Calculated properties

1. the aqueous cleavage of the Si-Si bond of SiH(SiH3)2-SiH3 (a cluster model of silicon) by water, no further explicit waters, etchant at 1 mol/L, direct path with no adduct: DLPNO-CCSD(T)/CBS//B3LYP-D4 plus ωB97M-V/SMD solvation (remark: this method missed its lab check; the change with temperature is unreliable) log10 of the pseudo-first-order Eyring rate constant per bond in s⁻¹ at 80 °C in pure water -16.6, log10 of the pseudo-first-order Eyring rate constant per bond in s⁻¹ at 160 °C in pure water -11.9
2. the aqueous cleavage of the Si-O bond of Si(OSiH3)F2-OSiH3 (a cluster model of SiO2) by acid hydrolysis with H3O⁺, no further explicit waters, etchant at 1 mol/L, associative path: LC-ωPBE-D3(BJ)/SMD//B3LYP-D4 (remark: this method missed its lab check; the change with temperature is unreliable; with so few waters the barrier may be far off) log₁₀(k_TST/s⁻¹) per bond (80 °C, [etchant] = 1 M) -3.9, log₁₀(k_TST/s⁻¹) per bond (160 °C, [etchant] = 1 M) -1.9
3. neutral hydrolysis of the Ge–N bond of GeF3-NHGe(OH)3 (a model cluster for the oxidized germanium nitride surface) in water, associative reaction in pure water with 3 more waters included explicitly: PBE0-D3(BJ)/SMD//B3LYP-D4 (remark: this method missed its lab check; the change with temperature is unreliable) log10 of the pseudo-first-order Eyring rate constant per bond in s⁻¹ at 80 °C in pure water 6.9, log10 of the pseudo-first-order Eyring rate constant per bond in s⁻¹ at 160 °C in pure water 8.1
4. the aqueous cleavage of the Si-O bond of Si(CH3)2(OH)-OSiH3 (a cluster model of a low-k organosilicate) by OH⁻ with N(CH3)4⁺, 3 further explicit waters, etchant at 1 mol/L, its parts already together, associative path: LC-ωPBE-D3(BJ)/SMD//B3LYP-D4 (remark: this method missed its lab check; the change with temperature is unreliable) log10 of the reaction rate per bond in 1/s from the Eyring equation at 80 °C with the preassociated etchant complex at 1 M 2.4